Computed values

r2SCAN meta-GGA run on tetragonal Zn3Y5 [P4/mmm, no. 123] finished: E_form = -0.3 eV per atom
r2SCAN+rVV10 run on Ba5Ge2Te2 [Cmce] finished: number of electrons in occupied 5s states per Te atom = 1.9, tellurium 5s band centre (filled states only, valence band top at zero) = -11.35 eV, number of electrons in occupied 5p states per Te atom = 5.4, tellurium 5p band centre (filled states only, valence band top at zero) = -3.12 eV
r2SCAN meta-GGA run on orthorhombic Cu5BaAs3 [Cmcm, no. 63] finished: R(450 nm) = 44 %, R(550 nm) = 41 %, R(633 nm) = 36 %, R(650 nm) = 36 %
HSE06 hybrid DFT run on orthorhombic ordered Na0.5Li0.5SnSe2 [Fmm2, no. 42] finished: calculated E_gap with SO coupling = 0.00 eV
r2SCAN meta-GGA run on NiPt [C2/m] finished: d ln μ/d ln V of the magnetic moment μ = 0.78, K = 224 GPa
r2SCAN+rVV10 run on triclinic C12H10Br2N2Zn [P-1, no. 2] finished: calculated lowest direct bandgap = 2.31 eV
r2SCAN meta-GGA run on AlTaO4 [Pnc2] finished: hole mass parallel to the c-axis = 0.96 mₑ, hole effective mass along the a axis = 3.5 mₑ, hole effective mass along b = 7.6 mₑ
r2SCAN+U shifted to the HSE06 gap run on triclinic CoAg7F12 [P-1, no. 2] finished: calculated energy difference ΔE (absorption onset minus band gap) = 0.01 eV, lowest photon energy with direct absorption coefficient α_dir ≥ 10 μm⁻¹ = 1.00 eV, direct absorption coefficient at 589 nm = 23 per μm, theoretical maximum power conversion efficiency of a 0.5 μm thick solar cell from direct absorption = 30.6 %
r2SCAN meta-GGA run on triclinic Sr(HSeO3)2 (strontium hydrogen selenite) [P-1, no. 2] finished: bandgap (r2SCAN, SOC not included) = 4.78 eV
r2SCAN meta-GGA run on orthorhombic MnMoSc [Imma, no. 74] finished: number of electrons in occupied 3d states per Sc atom = 1.8, occupied Sc 3d band center relative to the Fermi level = -1.41 eV, number of electrons in occupied 4d states per Mo atom = 5.6, occupied Mo 4d band center relative to the Fermi level = -2.03 eV, number of electrons in occupied 3d states per Mn atom = 5.7, occupied Mn 3d band center relative to the Fermi level = -2.15 eV
r2SCAN meta-GGA run on Ca3CrTa3N8 [R-3m] finished: volume = 12 Å^3/atom
r2SCAN+rVV10 run on tetragonal cesium lead bromide finished: mean Bader atomic volume of cesium = 42.4 Å^3, mean Bader atomic volume of lead = 24.4 Å^3, mean Bader atomic volume of bromine = 42.8 Å^3
r2SCAN meta-GGA run on orthorhombic Pd3Ru3V2 [Pmmm, no. 47] finished: net magnetization = 0.0 μB/atom
r2SCAN+rVV10 run on monoclinic ordered K0.5Na1.5PaSe3 [C2/m, no. 12] finished: Pa–Se nearest-neighbor distance = 2.71 Å, Na–Se nearest-neighbor distance = 2.92 Å, K–Se nearest-neighbor distance = 3.16 Å
r2SCAN meta-GGA run on orthorhombic Sn3RuNb12 [Pmmm, no. 47] finished: worst-axis ρ_0λ = 25.6 ×10⁻¹⁶ Ω m²
r2SCAN meta-GGA run on orthorhombic Pt2BaB [Ima2, no. 46] finished: R(450 nm) = 40 %, R(550 nm) = 43 %, R(633 nm) = 52 %, R(650 nm) = 52 %